Q: What does harmonic transition-state theory on rev-vdW-DF2 give for the reaction MoO2F2* → MoO2F* + F* on Mo(110) precovered with 10.7 O per nm² (1.12 nm² cell) (remark: this method missed its lab check on clean surfaces' barriers; the layer rearranges into a higher form than its reference, and a lower one may exist; the layer has a lower arrangement that the search missed)?
A: The log10 k_fwd (s⁻¹) at 200 °C is 10.2, the log10 k_fwd (s⁻¹) at 300 °C is 10.6 and the log10 k_fwd (s⁻¹) at 400 °C is 10.9.